DFT results

Zr4O5N2 (I4cm) / derived from HSE06, and from the study of self-trapping (r2SCAN, with the carrier's self-interaction removed), with any spin-orbit correction / calculated band gap, with any spin-orbit shift, less the depth of the self-trapped electron's level 2.78 eV
ZrO2 (P42/nmc) / derived from HSE06, and from the study of self-trapping (r2SCAN, with the carrier's self-interaction removed), with any spin-orbit correction / calculated band gap, with any spin-orbit shift, less the depth of the self-trapped electron's level 4.80 eV
Sr(NO3)2 (Pa-3) / derived from HSE06, and from the study of self-trapping (r2SCAN, with the carrier's self-interaction removed), with any spin-orbit correction / calculated band gap, with any spin-orbit shift, less the depth of the self-trapped electron's level 2.20 eV
hexagonal Y2O3 (P-3m1) / derived from HSE06, and from the study of self-trapping (r2SCAN, with the carrier's self-interaction removed), with any spin-orbit correction / calculated band gap, with any spin-orbit shift, less the depth of the self-trapped electron's level 4.39 eV
Pb4Zr3TiO12 (Pm) / derived from HSE06, and from the study of self-trapping (r2SCAN, with the carrier's self-interaction removed), with any spin-orbit correction / calculated band gap, with any spin-orbit shift, less the depth of the self-trapped electron's level 2.23 eV
wolframite-type InVO4 / derived from HSE06, and from the study of self-trapping (r2SCAN, with the carrier's self-interaction removed), with any spin-orbit correction / calculated band gap, with any spin-orbit shift, less the depth of the self-trapped electron's level 2.54 eV
LiSi2N3 (Cmc21) / derived from HSE06, and from the study of self-trapping (r2SCAN, with the carrier's self-interaction removed), with any spin-orbit correction / calculated band gap, with any spin-orbit shift, less the depth of the self-trapped electron's level 3.73 eV
RbMoO2(AsO4) (Fddd) / derived from HSE06, and from the study of self-trapping (r2SCAN, with the carrier's self-interaction removed), with any spin-orbit correction / calculated band gap, with any spin-orbit shift, less the depth of the self-trapped electron's level 2.97 eV
karrooite (MgTi2O5) (Cmcm) / derived from HSE06, and from the study of self-trapping (r2SCAN, with the carrier's self-interaction removed), with any spin-orbit correction / calculated band gap, with any spin-orbit shift, less the depth of the self-trapped electron's level 3.64 eV
Ba3Ti2O7 (Fmm2) / derived from HSE06, and from the study of self-trapping (r2SCAN, with the carrier's self-interaction removed), with any spin-orbit correction / calculated band gap, with any spin-orbit shift, less the depth of the self-trapped electron's level 2.88 eV
ZrTi2O6 (Pbcn) / derived from HSE06, and from the study of self-trapping (r2SCAN, with the carrier's self-interaction removed), with any spin-orbit correction / calculated band gap, with any spin-orbit shift, less the depth of the self-trapped electron's level 3.73 eV
Ca2ZrTiSi2O10 (P-1) / derived from HSE06, and from the study of self-trapping (r2SCAN, with the carrier's self-interaction removed), with any spin-orbit correction / calculated band gap, with any spin-orbit shift, less the depth of the self-trapped electron's level 3.18 eV
rutile (TiO2) / derived from HSE06, and from the study of self-trapping (r2SCAN, with the carrier's self-interaction removed), with any spin-orbit correction / calculated band gap, with any spin-orbit shift, less the depth of the self-trapped electron's level 2.66 eV
NbV3O10 (P-4m2) / derived from HSE06, and from the study of self-trapping (r2SCAN+rVV10, with the carrier's self-interaction removed), with any spin-orbit correction / calculated band gap, with any spin-orbit shift, less the depth of the self-trapped electron's level 1.77 eV
Li2MgTiO4 (I-42m) / derived from HSE06, and from the study of self-trapping (r2SCAN, with the carrier's self-interaction removed), with any spin-orbit correction / calculated band gap, with any spin-orbit shift, less the depth of the self-trapped electron's level 4.76 eV
Ag2SeF6 (P42/mnm) / derived from HSE06, and from the study of self-trapping (r2SCAN, with the carrier's self-interaction removed), with any spin-orbit correction / calculated band gap, with any spin-orbit shift, less the depth of the self-trapped electron's level 1.06 eV
scheelite ZrGeO4 / derived from HSE06, and from the study of self-trapping (r2SCAN, with the carrier's self-interaction removed), with any spin-orbit correction / calculated band gap, with any spin-orbit shift, less the depth of the self-trapped electron's level 4.23 eV
SrNb2O6 (P21/c) / derived from HSE06, and from the study of self-trapping (r2SCAN, with the carrier's self-interaction removed), with any spin-orbit correction / calculated band gap, with any spin-orbit shift, less the depth of the self-trapped electron's level 3.88 eV
Bi2TiO5 (Cmc21) / derived from HSE06, and from the study of self-trapping (r2SCAN, with the carrier's self-interaction removed), with any spin-orbit correction / calculated band gap, with any spin-orbit shift, less the depth of the self-trapped electron's level 2.73 eV